Simulation summary

When PdTl$_{2}$ (I4/mcm, #140) is calculated with SG4, the electronic density of states near the Fermi level (within about 0.2 eV) is 0.423 states/eV per atom.
When the (1 0 0) Al$_{5}$BaNiPt surface (Imm2, #44) (10.3 Å thin film) is calculated with SevenNet-0 (machine-learned potential), the surface energy γ is 0.8 J/m^2.
When a neutral vacant S site (site 2 of 3) in a sheet of PS$_{3}$Zn (supercell size: 30 atoms, reference: pure elements) is calculated with hybrid DFT (HSE06), the E$_{form}$ is 1.4 eV.
We ran DFT (PBEsol) on In-site Er (4-fold site) in InTe (I4/mcm, #140) (1 out of 16) and found that its calculated HOMO-LUMO energy gap ΔE$_{HL}$ is 0.000 eV.
We ran SCAN+rVV10 on ReMo₄S₉Te (Cm) and found that its electronic density of states near the Fermi level (within about 0.4 eV) is 0.393 states/eV per atom, its electron spin polarization in an energy window around E$_{F}$ is 4.58 % and its largest local spin magnetic moment μ$_{spin}$ is 0.417 μB.
When AgAuPt$_{8}$ (P2/m, #10) is calculated with DFT (r2SCAN), the mean bond length at the Ag site for 12-fold coordination is 2.829 angstrom and the mean bond length at the Au site for 12-fold coordination is 2.827 angstrom.
When Ni-site Rh in D019 Ni$_{3}$Sn (1 out of 18) is calculated with MACE-MPA-0 (machine-learned potential), the substitution energy is -0.1 eV.
When Al$_{3}$MnRh$_{2}$ (P4/mmm, #123) is calculated with HSEsol, the calculated energy band gap is 0.0 eV.
We ran DFT (r2SCAN) on a neutral vacant Zr site (site 2 of 2) in O$_{9}$Pb$_{3}$TiZr$_{2}$ (P3m1, #156) (30-atom simulation cell) (remark: doubtful: the moment doesn't fit the electron count, so bands are partly filled on this k-mesh) and found that its net μ$_{spin}$ per cell is 3.44 μB and its largest local spin magnetic moment μ$_{spin}$ is 0.977 μB.
When the neutral Zr self-interstitial in Pt$_{3}$Se$_{7}$TeZr (P3m1, #156) (36-atom simulation cell) is calculated with r2SCAN+D3(BJ), the electronic density of states near the Fermi level (within about 0.4 eV) is 0.364 states/eV per atom.
When the (100) surface of BaMg2As2 (I4/mmm) (17.2 Å film) is calculated with hybrid DFT (HSE06), the calculated minimum direct band gap is 1.042 eV.
We ran rVV10 on a sheet of Cl$_{3}$LiZn (Cmc2$_{1}$, #36) (number of layers: 3) and found that its electron effective mass is 0.44 m_e.